Simulation summary

Rb$_{6}$PbO$_{5}$ in I4mm was studied in GGA-PBE, where its electron effective mass equals 0.45 m0.
MgGe$_{2}$HfO$_{5}$ in P3m1 was studied in rVV10, where its electron effective mass equals 0.65 m0.
h-BN in P6$_{3}$/mmc (-0.75% axial strain in the [1$\bar{1}$00] direction) was studied in GFN1-xTB (tight binding), where its electron effective mass equals 0.71 m0.
Within GGA-PBE, Ba$_{2}$HfPbO$_{6}$ in P4/mmm (remark: doubtful: the gap is so narrow that the bands may be inverted) is found to have an electron effective mass of 0.16 m0.
GaIn$_{2}$AlO$_{6}$ in R3 was studied in LDA, where its electron effective mass equals 0.23 m0.
SiC in P$\bar{6}$m2 (+2% strain along the [1$\bar{1}$00] axis, no transverse cell relaxation) was studied in GFN1-xTB (tight binding) (remark: doubtful), where its electron effective mass equals 0.85 m0. Experiment gives unstrained SiC (phase not stated) an electron mass of 0.6 m_e (mean value).
Within GGA-PBE, GeSi$_{3}$O$_{8}$ in C2/m is found to have an electron effective mass of 0.43 m0.
Within GGA-PBE, HfZrO$_{4}$ in P2$_{1}$/c (under +2.25% shear between [001] and [010]) (remark: doubtful) is found to have an electron effective mass of 0.78 m0.
Ba$_{3}$HfSn$_{2}$O$_{9}$ in P4/mmm was studied in GGA-PBEsol, where its electron effective mass equals 0.25 m0.
Within r2SCAN+rVV10, Nb$_{2}$O$_{5}$ in Pmmn ((010) biaxial strain, ε$_{∥}$ = +2.25%, ε$_{⊥}$ = 0) is found to have an electron effective mass of 0.79 m0. When Nb2O5 (α) is measured, the electron mass is 4 m_e (oxygen-deficient, n-type, Seebeck effect).
Within mBJ, HfSiC2 in P63mc is found to have an electron effective mass of 0.40 m0.
HgZn$_{4}$Se$_{4}$Te in Imm2 was studied in PBEsol+D3, where its electron effective mass equals 0.07 m0.
Sn$_{2}$BiNbO$_{6}$ in Pmm2 was studied in revTPSS (remark: doubtful), where its electron effective mass equals 0.68 m0.
Within GGA-PBEsol, Ga$_{4}$Al$_{2}$SbPAs$_{4}$ in C2 (under biaxial strain of +2% in the (001) plane) is found to have an electron effective mass of 0.05 m0.
Within vdW-DF-C09, HfTiO$_{4}$ in Pmn2$_{1}$ (under an applied pressure of 6 GPa) (remark: doubtful) is found to have an electron effective mass of 1.47 m0.
SnSiO4 in C2221 was studied in LAK, where its electron effective mass equals 0.52 m0.
InGa$_{2}$AlO$_{6}$ in Cm was studied in PBEsol+D3(BJ), where its electron effective mass equals 0.24 m0.
Within r2SCAN+rVV10, PbSiCTe in R3m is found to have an electron effective mass of 0.28 m0.
Within RPBE, Tl$_{2}$Na$_{3}$Ag$_{3}$Se$_{4}$ in Cm (lattice parameters set to K$_{2}$Na$_{3}$Ag$_{3}$Se$_{4}$ values) is found to have an electron effective mass of 0.54 m0.
Within PBE+rVV10L, SnPbCl4 in P2/m is found to have an electron effective mass of 0.54 m0.
Within GGA-PBE, KBe$_{2}$BO$_{3}$H$_{2}$ in R32 is found to have an electron effective mass of 0.75 m0.
monoclinic Zn4SSeTe2 in Pm was studied in PBE+D3, where its electron effective mass equals 0.09 m0.
KMgScN2 in P-4m2 (at 3 GPa) was studied in mBJ, where its electron effective mass equals 0.52 m0.
Hf$_{3}$ZrS$_{6}$Se$_{2}$ in Pm (under biaxial strain of +3% in the (001) plane) was studied in PBE+D3(BJ), where its electron effective mass equals 0.60 m0.
YSc$_{2}$In$_{2}$N$_{5}$ in Imm2 (-0.5% axial strain in the [100] direction) was studied in GGA-PBE, where its electron effective mass equals 0.28 m0.
Within GGA-PBEsol, SrPbHf$_{2}$O$_{6}$ in Fm$\bar{3}$m is found to have an electron effective mass of 0.36 m0.
GaAlAs$_{2}$ in P3m1 was studied in GGA-PBE, where its electron effective mass equals 0.06 m0.
Within GGA-PBEsol, an atomically thin sheet of WMoSe$_{3}$Te (in-plane uniaxial ε = +0.75%, ⊥ shortest lattice translation) is found to have an electron effective mass of 0.50 m0.
An atomically thin sheet of PtTe$_{2}$ (+2.25% uniaxial strain along the shortest lattice vector) was studied in PBE+SOC (remark: doubtful), where its electron effective mass equals 0.21 m0.
Within GGA-PBE, Y2In3N5 in R-3m (on the lattice of Y2Sc3N5) is found to have an electron effective mass of 0.18 m0.
Within GFN1-xTB (tight binding), SnSi$_{4}$C$_{5}$ in I$\bar{4}$ (remark: doubtful) is found to have an electron effective mass of 0.44 m0.
Within r²SCAN, K$_{2}$CdZnP$_{2}$ in P$\bar{6}$m2 is found to have an electron effective mass of 0.11 m0.